[r2SCAN-D4/SMD//B3LYP-D4] cleavage of the Si–H bond in Si(SiH3)2(OH)-H (Si cluster model) by aqueous OH⁻, 3 added explicit waters, c(etchant) = 1 mol/L, along the associative path (remark: this method missed its lab check): reactant-complex free energy at 25 °C, referenced to the free reactants = -18.9 kJ mol⁻¹, G(TS1) − G(separated reactants) for Si–O formation at 25 °C = 36.8 kJ mol⁻¹, Gibbs energy of the addition intermediate at 25 °C measured from the isolated reactants = 16.6 kJ mol⁻¹, G_rel of TS2 (Si-H scission, 2 H transfers, T = 25 °C, isolated reactants as zero) = 27.2 kJ mol⁻¹, Gibbs free energy of the product complex relative to the separated reactants at 25 °C = -90.0 kJ mol⁻¹
[r2SCAN-D4/SMD//B3LYP-D4] aqueous cleavage of the Si-O bond of Si(OH)2-O in the ring Si(OH)2O(SiH2O) (a cluster model of strained SiO2) by acid hydrolysis with H3O⁺, 3 added explicit waters, c(etchant) = 1 mol/L, along the associative path (remark: this method missed its lab check; probably too high, as the hydronium must stay beside the bond): reactant-complex free energy at 25 °C, referenced to the free reactants = 26.3 kJ mol⁻¹, G(TS1) − G(separated reactants) for Si–O formation at 25 °C = 45.9 kJ mol⁻¹, Gibbs free energy of the first intermediate (adduct) relative to the separated reactants at 25 °C = 36.3 kJ mol⁻¹, relative Gibbs energy of TS2 (hydrogen transfer, 25 °C, separated reactants as zero) = 33.2 kJ mol⁻¹, ΔG(IM2) relative to isolated reactants (adduct, T = 25 °C) = 33.6 kJ mol⁻¹, G_rel of TS3 (breaking Si···O bond, 3 H transfers, zero at separated reactants, 25 °C) = 39.4 kJ mol⁻¹
[ωB97M-V/SMD//B3LYP-D4] Si-O bond breaking by H2SO4(aq) in SiO2 modeled as a Si(OH)2F-OSi(OH)3 cluster, microsolvated by 3 additional H2O, c(preassociated etchant) = 1 mol/L, associative path (remark: this method missed its lab check): reactant-complex free energy at 25 °C, referenced to the free reactants = 7.5 kJ mol⁻¹, Gibbs free energy of the first intermediate (adduct) relative to the separated reactants at 25 °C = 48.0 kJ mol⁻¹, relative Gibbs energy of TS2 (hydrogen transfer, 25 °C, separated reactants as zero) = 71.2 kJ mol⁻¹, ΔG(IM2) relative to isolated reactants (adduct, T = 25 °C) = 68.7 kJ mol⁻¹, Gibbs free energy of TS3 (Si-O bond cleavage) relative to the separated reactants at 25 °C = 68.7 kJ mol⁻¹, Gibbs free energy of the product complex relative to the separated reactants at 25 °C = 41.7 kJ mol⁻¹
[LC-ωPBE-D3(BJ)/SMD//B3LYP-D4] the aqueous cleavage of the Si-N bond of Si(NH2)3-N(CH3)SiH3 (a cluster model of SiCN) by F⁻, 3 further explicit waters, etchant at 1 mol/L, associative path (remark: this method missed its lab check): reactant-complex free energy at 25 °C, referenced to the free reactants = 34.6 kJ mol⁻¹, G(TS1) − G(separated reactants) for Si–F formation at 25 °C = 79.9 kJ mol⁻¹, Gibbs free energy of the first intermediate (adduct) relative to the separated reactants at 25 °C = 62.0 kJ mol⁻¹, relative Gibbs energy of TS2 (hydrogen transfer, 25 °C, separated reactants as zero) = 82.2 kJ mol⁻¹, ΔG(IM2) relative to isolated reactants (adduct, T = 25 °C) = 70.8 kJ mol⁻¹, Gibbs free energy of TS3 (Si-N bond cleavage) relative to the separated reactants at 25 °C = 77.7 kJ mol⁻¹
[ωB97M-V/C-PCM//B3LYP-D4] cleavage of the Hf–O bond by aqueous OH⁻ in the Hf(OH)3-OHf(OH)3 cluster model of HfO2, 2 additional explicit water molecules, 1 M etchant, hydrolysis (remark: this method missed its lab check; includes the metal's uptake of water; the metal may hold too few waters; forms with a further bridge, which can be much lower, were left out): reactant-complex free energy at 25 °C, referenced to the free reactants = -176.8 kJ mol⁻¹, Gibbs free energy of activation for Hf–O bond cleavage at 25 °C relative to the separated reactants = -98.1 kJ mol⁻¹, Gibbs free energy of the product complex relative to the separated reactants at 25 °C = -119.0 kJ mol⁻¹
[ωB97M-V/C-PCM//B3LYP-D4] aqueous reaction between HF and Si(OH)2F-CH2SiH3 (a cluster analogue of SiC or SiCO) that breaks the Si–C linkage, 1 M etchant, +3 explicit H2O, direct reaction, no adduct formed (remark: this method missed its lab check): reactant-complex free energy at 25 °C, referenced to the free reactants = 22.3 kJ mol⁻¹, Gibbs energy of the transition state relative to the separated reactants (Si-F forms, Si-C breaks and 3 H transfers, 25 °C) = 162.7 kJ/mol, Gibbs free energy of the product complex relative to the separated reactants at 25 °C = -71.6 kJ mol⁻¹
[r2SCAN-D4/SMD//B3LYP-D4] cleavage of the Si–Ge bond by aqueous OH⁻ in the SiHF2-GeH3 cluster model of SiGe, 3 added explicit waters, c(etchant) = 1 mol/L, along the associative path (remark: this method missed its lab check): reactant-complex free energy at 25 °C, referenced to the free reactants = 32.7 kJ mol⁻¹, Gibbs free energy of the first intermediate (adduct) relative to the separated reactants at 25 °C = -54.0 kJ mol⁻¹, ΔG‡(TS2) with respect to the separated reactants for Si–Ge bond scission at 25 °C = -27.5 kJ mol⁻¹, G(INT2) − G(separated reactants) at 25 °C (bond broken, new group on the center) = -51.1 kJ mol⁻¹, Gibbs free energy of TS3 (H transfer) relative to the separated reactants at 25 °C = -54.3 kJ mol⁻¹, Gibbs free energy of the product complex relative to the separated reactants at 25 °C = -150.9 kJ mol⁻¹
[PBE0-D3(BJ)/SMD//B3LYP-D4] the aqueous cleavage of the Ge-H bond of GeH(GeH3)2-H (a cluster model of germanium) by HF2⁻, 6 further explicit waters, etchant at 1 mol/L, direct path with no adduct (remark: this method missed its lab check): reactant-complex free energy at 25 °C, referenced to the free reactants = 32.7 kJ mol⁻¹, free energy barrier measured from the isolated reactants at 25 °C for forming Ge–F and breaking Ge–H with H transfer = 132.1 kJ mol⁻¹, Gibbs free energy of the product complex relative to the separated reactants at 25 °C = 38.2 kJ mol⁻¹
[ωB97M-V/C-PCM//B3LYP-D4] In-N bond breaking by H3PO4(aq) in InN modeled as an In(OH)2(H2O)-NH2 cluster, 3 added explicit waters, c(etchant) = 1 mol/L, via initial addition of the new group to the metal (remark: this method missed its lab check; includes the metal's uptake of water; the metal may hold too few waters): reactant-complex free energy at 25 °C, referenced to the free reactants = -34.1 kJ mol⁻¹, G(TS1) − G(separated reactants) for In–O formation at 25 °C = -35.9 kJ mol⁻¹, Gibbs energy with respect to the infinitely separated reactants of the intermediate with the bond intact and a new group other than water coordinated to the metal at 25 °C = -84.4 kJ mol⁻¹, ΔG‡(TS2) with respect to the separated reactants for In–N bond scission at 25 °C = -17.5 kJ mol⁻¹, Gibbs free energy of the product complex relative to the separated reactants at 25 °C = -59.6 kJ mol⁻¹
[LC-ωPBE-D3(BJ)/SMD//B3LYP-D4] Si(CH3)3–OSiH3 + H2SO4 (aqueous Si–O cleavage, low-k organosilicate cluster model), 3 additional explicit water molecules, 1 M preassociated etchant, direct pathway without adduct formation (remark: this method missed its lab check): reactant-complex free energy at 25 °C, referenced to the free reactants = 20.6 kJ mol⁻¹, Gibbs free energy of the transition state (Si–O formation, Si–O cleavage and 2 H transfers) relative to the separated reactants at 25 °C = 92.8 kJ mol⁻¹, Gibbs free energy of the product complex relative to the separated reactants at 25 °C = 22.8 kJ mol⁻¹
[ωB97M-V/C-PCM//B3LYP-D4] cleavage of the Ge–Te bond by aqueous OH⁻ in the GeH2(OH)-TeGeH3 cluster model of GeTe, 1 M etchant, +3 explicit H2O, direct reaction, no adduct formed (remark: this method missed its lab check): reactant-complex free energy at 25 °C, referenced to the free reactants = 4.6 kJ mol⁻¹, ΔG‡ relative to separated reactants (Ge-O forming, Ge-Te breaking, 25 °C) = 34.4 kJ mol⁻¹, Gibbs free energy of the product complex relative to the separated reactants at 25 °C = -36.2 kJ mol⁻¹
[ωB97M-V/C-PCM//B3LYP-D4] HF-assisted hydrolysis of the Si–Cl bond in SiCl2(OH)-Cl in aqueous solution, 3 added explicit waters, c(etchant) = 1 mol/L, along the associative path (remark: this method missed its lab check): reactant-complex free energy at 25 °C, referenced to the free reactants = 36.3 kJ mol⁻¹, Gibbs free energy of the first transition state (Si-O bond formation and H transfer) relative to the separated reactants at 25 °C = 54.6 kJ mol⁻¹, Gibbs free energy of the first intermediate (adduct) relative to the separated reactants at 25 °C = 35.1 kJ mol⁻¹, G_rel of the 2nd TS (2 H transfers, T = 25 °C, zero at isolated reactants) = 43.6 kJ mol⁻¹, ΔG(IM2) relative to isolated reactants (adduct, T = 25 °C) = 20.7 kJ mol⁻¹, Gibbs energy of the third activated complex (breaking of the Si-Cl bond and transfer of H) minus that of the separated reactants at 25 °C = 31.8 kJ mol⁻¹